Simulation summary

Q: What does r²SCAN+rVV10//rev-vdW-DF2 give for the SiH3Cl* → SiH3* + Cl* elementary reaction on Si-terminated CoSi2 ((111) facet) with an Cl precoverage of 9.9 per nm² (cell cross-section 1.12 nm^2) (remark: the same calculation in rev-vdW-DF2 missed its lab check on clean surfaces' barriers; the layer has a lower arrangement that the search missed; the saddle has no imaginary mode on a rigid slab; the layer rearranges into a higher form than its reference, and a lower one may exist; may include a further rebuilding of the surface; DFT didn't follow the whole path)?
A: The transition-state energy referenced to the vapor-phase reactant is 3.05 eV.

Task: estimate the ωB97M-V/C-PCM//B3LYP-D4 with no outer waters result for the reaction of [RuO(OH)4] with C2H4O2 in water to give [RuO2(C2H3O2)(OH)(H2O)] and H2O (ligand, in any protonation state: acetate) (remark: not checked against measurements, and ωB97M-V/SMD's mean absolute error on binding constants is 9.3 log units).
Answer: log Keq at 25 °C -4.6

Q: What does DD-PBE0 + transition-state theory with r²SCAN prefactors give for fluorine interstitial (F_i) in low-density amorphous InGaZnO4, density 5.24 g/cc (site-averaged) (remark: a learned potential made the glass; not checked against measurements; a lower hop is often missed; one hop doesn't show how mobile it is)?
A: The log10 Γ for the lowest-barrier hop of F to another site, Γ in s⁻¹, q = -1, 100 °C is 0.0, the log10 Γ for the lowest-barrier hop of F to another site, Γ in s⁻¹, q = -1, 250 °C is 3.6 and the log10 Γ for the lowest-barrier hop of F to another site, Γ in s⁻¹, q = -1, 400 °C is 5.6.

Q: What does HSE06 on r²SCAN geometries give for an O atom (bonded to 2 In and 2 Zn at 2.02 to 2.26 Å) in amorphous In-Ga-Zn-O (In:Ga:Zn = 10:1:1) (defect-free quenched configuration #6) (remark: such values missed their lab check; a learned potential made the glass; the sign means little, as η is near 1)?
A: The ¹⁷O quadrupolar coupling constant C_Q is 2.24 MHz.

Q: What does r²SCAN+rVV10//rev-vdW-DF2 give for the reaction Rh(acac)(CO)2* → Rh(acac)(CO)* + CO* on Rh(111) precovered with 7.6 CO per nm² (1.57 nm² cell, acac: acetylacetonate) (remark: the same calculation in rev-vdW-DF2 missed its lab check on clean surfaces' barriers; the slab's lower magnetic state isn't used)?
A: The activation barrier relative to the adsorbed reactant is 0.30 eV, the transition-state energy referenced to the vapor-phase reactant is -2.67 eV and the ΔEa,app (covered − clean), with gas-phase reference states is 1.05 eV.

Q: What does RPBE//rev-vdW-DF2 give for the reaction 7 AlH3(N(CH3)3)(g) + 3 [CuCl]3(g) → Cu9Al4(s) + 3 AlCl3(g) + 7 N(CH3)3(g) + 21/2 H2(g) (remark: this method missed its lab check, putting depositions too far uphill)?
A: The electronic energy of reaction is -12.89 eV, the ΔG_rxn (200 °C, each gas at 1 bar) is -18.84 eV, the ΔG_rxn (300 °C, each gas at 1 bar) is -19.99 eV and the ΔG_rxn (400 °C, each gas at 1 bar) is -21.16 eV.

Task: estimate the r²SCAN+rVV10 result for the reaction SiH3CH3(g) → SiH2CH3* + H* (dissociative adsorption; SiH2CH3 goes to the P atom and H to the Ge atom) at the two atoms of one dimer (bare Ge and bare P) on clean Ge(001)-2×1 (2.56 nm² cell) (remark: not checked against measurements).
Answer: precursor-state adsorption energy before reaction (negative = bound) -0.44 eV and E_rxn (product vs. separated reactants) -1.46 eV

Q: What does r2SCAN give for H added to a regular Si-Si bond near the interface of SiO2 on unstrained Si0.25Ge0.75(001) (located in Si0.25Ge0.75, interface 2 at a distance of 0.7 Å) (remark: one site in one model; not checked against measurements)?
A: The EB for H relative to H_i 8.6 Å into Si0.25Ge0.75 (EF at Si0.25Ge0.75 VBM, EB > 0 bound) is 0.54 eV.

Q: What does rev-vdW-DF2 give for adsorbed Mo(CO)6 on the Si-terminated tetragonal-phase MoSi2(112) slab with a preadsorbed N(CH3)2 coverage of 3.6 nm⁻² (cell cross-section 1.65 nm^2) (remark: this method missed its lab check on clean surfaces; an adsorbed state may be short-lived; it binds differently on the clean surface)?
A: The adsorption energy relative to that on the clean surface (positive = destabilized) is 0.13 eV.

Task: estimate the r²SCAN on HSE06 geometries result for the Ti-Li pair (Ti_Al–Li_Al) in 2H-aluminum nitride (charge -2, spin 1/2, about Cs symmetry, nucleus: Li with 4 N at 1.99 to 2.08 Å, part of the defect, 2.9 Å from the atom with the most spin).
Answer: ⁷Li isotropic hyperfine coupling constant -0.51 MHz, anisotropic ⁷Li hyperfine constant b (A∥ = a + 2b) 1.17 MHz, ⁷Li quadrupolar coupling constant CQ -0.12 MHz and Voronoi atomic spin population ρ 0.004 electrons

Task: estimate the rev-vdW-DF2 result for SiHCl3 adsorbed on Si-terminated C54-TiSi2(111) precovered with 4.4 CH3CH(CH3)O per nm² (1.36 nm² cell) (remark: the surface itself rearranges; the layer rearranges into a lower form than its reference; the search may have missed a lower arrangement of the layer).
Answer: Cl-Si bond length of the adsorbed species 2.04 Å and Si-H bond length of the adsorbed species 1.48 Å

Task: estimate the r²SCAN on HSE06 geometries result for the Zr-N pair (Zr_Hf–N_O) in polar orthorhombic hafnia in No. 29 (charge 0, spin 1/2, on the O site with 3 Hf at a mean 2.10 Å, about C1 symmetry, nucleus: Hf with 6 O at 2.04 to 2.26 Å and 1 N at 2.18 Å, 2.18 Å from the atom with the most spin) (remark: the electron may be partly the host's own; the isotropic part lacks core polarization).
Answer: Hf-177 isotropic HFCC -23.0 MHz and ¹⁷⁷Hf anisotropic hyperfine parameter b (A∥ = a + 2b) -0.48 MHz